Computed values

Q: What does r²SCAN give for an O atom (bonded to 1 In and 2 Ga; 3.35 Å from the defect) at interstitial H (charge +1; as a hydroxyl; nearest metals Ga at 2.3 Å, In at 2.8 Å, Ga at 3.0 Å, Zn at 3.1 Å and Ga at 3.2 Å) in amorphous In-Ga-Zn oxide (In:Ga:Zn = 1:4:1) (remark: such values missed their lab check; a learned potential made the glass; includes a lasting rearrangement of the glass)?
A: The nuclear quadrupole coupling constant C_Q of ¹⁷O is 5.27 MHz and the asymmetry ηQ of the quadrupole coupling tensor is 0.38.

Task: estimate the LAK on r2SCAN geometries result for an O atom (neighbours Zn at 1.95 Å (which has 4 O), Zn at 2.00 Å (4 O), Ga at 2.04 Å (4 O), Zn at 2.05 Å (4 O); 2.57 Å from the defect) at interstitial H (charge -1; as H on metal; nearest metals Ga at 1.7 Å, Zn at 1.7 Å, Ga at 2.6 Å, Zn at 2.9 Å and Zn at 3.3 Å) in amorphous oxide of Ga and Zn in the atomic ratio 1:2 (remark: such values missed their lab check; a learned potential made the glass; usually not the lowest form at this charge).
Answer: nuclear quadrupole coupling constant C_Q of ¹⁷O 2.81 MHz and asymmetry ηQ of the quadrupole coupling tensor 0.35

Task: estimate the HSE06 on r2SCAN geometries result for an O atom (bonded to 3 Ga; 3.52 Å from the defect) at an O vacancy holding two H (charge +2; as one H on metal and a hydroxyl; the missing O was bonded to 1 In, 1 Ga and 1 Zn; nearest metals Zn at 1.9 Å, Ga at 1.9 Å, In at 2.3 Å, Ga at 3.3 Å and In at 3.7 Å) in a-In–Ga–Zn–O with cation ratio In:Ga:Zn = 3:2:1 (remark: such values missed their lab check; a learned potential made the glass).
Answer: nuclear quadrupole coupling constant C_Q of ¹⁷O 5.98 MHz

Q: What does r2SCAN with semicore states give for an O atom (bonded to 2 In and 2 Zn at 1.92 to 2.24 Å) in amorphous oxide of In and Zn in the atomic ratio 1:2 (pristine structure from quench run 4) (remark: such values missed their lab check; a learned potential made the glass)?
A: The nuclear quadrupole coupling constant C_Q of ¹⁷O is -1.96 MHz.